Computed values

formula, space group, method, result
Pa2NiC2, I4/mmm, r2SCAN meta-GGA, imaginary part of the dielectric constant due to interband transitions at 3 eV 23; imaginary part of the dielectric constant due to interband transitions at 5 eV 8.1
SrAu2Ga2, I4/mmm, r2SCAN meta-GGA, imaginary part of the dielectric constant due to interband transitions at 3 eV 5.3; imaginary part of the dielectric constant due to interband transitions at 5 eV 6.2
Sr2MgNiSn6, P-3m1, r2SCAN meta-GGA, imaginary part of the dielectric constant due to interband transitions at 0.5 eV 90; imaginary part of the dielectric constant due to interband transitions at 0.75 eV 55; imaginary part of the dielectric constant due to interband transitions at 1 eV 37; imaginary part of the dielectric constant due to interband transitions at 1.25 eV 29; imaginary part of the dielectric constant due to interband transitions at 1.5 eV 30; imaginary part of the dielectric constant due to interband transitions at 2 eV 21
La2PdCuZn4, Amm2, r2SCAN meta-GGA, imaginary part of the dielectric constant due to interband transitions at 0.5 eV 82; imaginary part of the dielectric constant due to interband transitions at 0.75 eV 46; imaginary part of the dielectric constant due to interband transitions at 1 eV 33; imaginary part of the dielectric constant due to interband transitions at 1.25 eV 28; imaginary part of the dielectric constant due to interband transitions at 1.5 eV 22; imaginary part of the dielectric constant due to interband transitions at 2 eV 25
TaRe3Be8, P3m1, r2SCAN meta-GGA, imaginary part of the dielectric constant due to interband transitions at 0.5 eV 52; imaginary part of the dielectric constant due to interband transitions at 0.75 eV 46; imaginary part of the dielectric constant due to interband transitions at 1 eV 43; imaginary part of the dielectric constant due to interband transitions at 1.25 eV 35; imaginary part of the dielectric constant due to interband transitions at 1.5 eV 26; imaginary part of the dielectric constant due to interband transitions at 2 eV 23
Ca2Pd3Sb, R-3m, r2SCAN meta-GGA, imaginary part of the dielectric constant due to interband transitions at 0.5 eV 66; imaginary part of the dielectric constant due to interband transitions at 0.75 eV 51; imaginary part of the dielectric constant due to interband transitions at 1 eV 32; imaginary part of the dielectric constant due to interband transitions at 1.25 eV 22; imaginary part of the dielectric constant due to interband transitions at 1.5 eV 15; imaginary part of the dielectric constant due to interband transitions at 2 eV 12
ordered CuSe0.5S0.5, P-4m2, r2SCAN meta-GGA, imaginary part of the dielectric constant due to interband transitions at 0.5 eV 40; imaginary part of the dielectric constant due to interband transitions at 0.75 eV 21; imaginary part of the dielectric constant due to interband transitions at 1 eV 6.6; imaginary part of the dielectric constant due to interband transitions at 1.25 eV 3.3; imaginary part of the dielectric constant due to interband transitions at 1.5 eV 1.8; imaginary part of the dielectric constant due to interband transitions at 2 eV 0.67
V2PtN, P6_3/mmc, r2SCAN meta-GGA, imaginary part of the dielectric constant due to interband transitions at 3 eV 16; imaginary part of the dielectric constant due to interband transitions at 5 eV 9.7
CaCuAgGa2, I-4m2, r2SCAN meta-GGA, imaginary part of the dielectric constant due to interband transitions at 3 eV 5.5; imaginary part of the dielectric constant due to interband transitions at 5 eV 6.4
TiPd4Zn2Ga, P4/mmm, r2SCAN meta-GGA, imaginary part of the dielectric constant due to interband transitions at 3 eV 15; imaginary part of the dielectric constant due to interband transitions at 5 eV 8.0
FeCoPd4, P4/mmm, r2SCAN meta-GGA, imaginary part of the dielectric constant due to interband transitions at 3 eV 13; imaginary part of the dielectric constant due to interband transitions at 5 eV 5.2
Sr2RuZnN, P4/mmm, r2SCAN meta-GGA, imaginary part of the dielectric constant due to interband transitions at 0.5 eV 8.2; imaginary part of the dielectric constant due to interband transitions at 0.75 eV 9.6; imaginary part of the dielectric constant due to interband transitions at 1 eV 25; imaginary part of the dielectric constant due to interband transitions at 1.25 eV 33; imaginary part of the dielectric constant due to interband transitions at 1.5 eV 19; imaginary part of the dielectric constant due to interband transitions at 2 eV 10
SrScMg4, F-43m, r2SCAN meta-GGA, imaginary part of the dielectric constant due to interband transitions at 3 eV 14; imaginary part of the dielectric constant due to interband transitions at 5 eV 1.8
ScZrPdAu, F-43m, r2SCAN meta-GGA, imaginary part of the dielectric constant due to interband transitions at 0.5 eV 73; imaginary part of the dielectric constant due to interband transitions at 0.75 eV 29; imaginary part of the dielectric constant due to interband transitions at 1 eV 18; imaginary part of the dielectric constant due to interband transitions at 1.25 eV 12; imaginary part of the dielectric constant due to interband transitions at 1.5 eV 11; imaginary part of the dielectric constant due to interband transitions at 2 eV 6.7
PtSbSe4, C2/m, r²SCAN+rVV10, imaginary part of the dielectric constant due to interband transitions at 3 eV 19; imaginary part of the dielectric constant due to interband transitions at 5 eV 9.3
CrAl7, Fm-3m, r2SCAN meta-GGA, imaginary part of the dielectric constant due to interband transitions at 3 eV 19; imaginary part of the dielectric constant due to interband transitions at 5 eV 5.5
PdGeTe4, P2/m, r²SCAN+rVV10, imaginary part of the dielectric constant due to interband transitions at 0.5 eV 89; imaginary part of the dielectric constant due to interband transitions at 0.75 eV 78; imaginary part of the dielectric constant due to interband transitions at 1 eV 82; imaginary part of the dielectric constant due to interband transitions at 1.25 eV 62; imaginary part of the dielectric constant due to interband transitions at 1.5 eV 43; imaginary part of the dielectric constant due to interband transitions at 2 eV 19
Sr6Sn2NSe, Fm-3m, r²SCAN+rVV10, imaginary part of the dielectric constant due to interband transitions at 0.5 eV 10; imaginary part of the dielectric constant due to interband transitions at 0.75 eV 4.5; imaginary part of the dielectric constant due to interband transitions at 1 eV 2.1; imaginary part of the dielectric constant due to interband transitions at 1.25 eV 0.75; imaginary part of the dielectric constant due to interband transitions at 1.5 eV 0.82; imaginary part of the dielectric constant due to interband transitions at 2 eV 5.6
Ag4Al5, C2/m, r2SCAN meta-GGA, imaginary part of the dielectric constant due to interband transitions at 3 eV 11; imaginary part of the dielectric constant due to interband transitions at 5 eV 3.1
Mn2RhSi, I-4m2, r2SCAN meta-GGA, imaginary part of the dielectric constant due to interband transitions at 0.5 eV 40; imaginary part of the dielectric constant due to interband transitions at 0.75 eV 39; imaginary part of the dielectric constant due to interband transitions at 1 eV 27; imaginary part of the dielectric constant due to interband transitions at 1.25 eV 25; imaginary part of the dielectric constant due to interband transitions at 1.5 eV 31; imaginary part of the dielectric constant due to interband transitions at 2 eV 25
SrIr3Si7, R-3c, r2SCAN meta-GGA, imaginary part of the dielectric constant due to interband transitions at 0.5 eV 20; imaginary part of the dielectric constant due to interband transitions at 0.75 eV 19; imaginary part of the dielectric constant due to interband transitions at 1 eV 17; imaginary part of the dielectric constant due to interband transitions at 1.25 eV 9.7; imaginary part of the dielectric constant due to interband transitions at 1.5 eV 7.9; imaginary part of the dielectric constant due to interband transitions at 2 eV 14
LaVB4, P6/mmm, r2SCAN meta-GGA, imaginary part of the dielectric constant due to interband transitions at 3 eV 13; imaginary part of the dielectric constant due to interband transitions at 5 eV 10
Nb4MoRh, P2/m, r2SCAN meta-GGA, imaginary part of the dielectric constant due to interband transitions at 3 eV 19; imaginary part of the dielectric constant due to interband transitions at 5 eV 16
Zr5Ru6Sb, Immm, r2SCAN meta-GGA, imaginary part of the dielectric constant due to interband transitions at 3 eV 22; imaginary part of the dielectric constant due to interband transitions at 5 eV 16